First-principles data

Ru2GeSi in P21 by GGA-PBE => shortest distance between two atoms 2.410 Å